According to PET-OMat-S (machine-learned potential), CaNiAl₄Ge₂ in R-3m has a bulk modulus of 67 GPa. At the PET-OMat-S (machine-learned potential) level, Fe2PtPd3Rh2 in Pmmm shows a bulk modulus of 147 GPa. According to r²SCAN, RbCuF₆ in R-3 (on the lattice of CsCuF6) has a bulk modulus of 8 GPa. According to HSE06, SrGeBr₆ in Fm-3m has a bulk modulus of 19 GPa. According to optB88-vdW, YHBrI in P-3m1 has a bulk modulus of 33 GPa. According to GGA-PBEsol, Y2NOCl in P3m1 has a bulk modulus of 85 GPa. According to SevenNet-0 (machine-learned potential), Mo₃CrAl₂C₂ in P3m1 has a bulk modulus of 165 GPa. At the MACE-MPA-0 (machine-learned potential) level, cubic pyrochlore Ca₂Ta₂O₇ shows a bulk modulus of 144 GPa. According to r²SCAN, infinite-layer nickelate GdNiO₂ has a bulk modulus of 171 GPa. At the PET-OMat-S (machine-learned potential) level, Ba₃Hf₂Se₇ in I4/mmm shows a bulk modulus of 51 GPa. At the GGA-PBEsol level, MgCo₂In in P4/mmm shows a bulk modulus of 134 GPa. At the PET-OMat-S (machine-learned potential) level, Sc₃Fe₂Ru₆Ni in R-3m shows a bulk modulus of 174 GPa.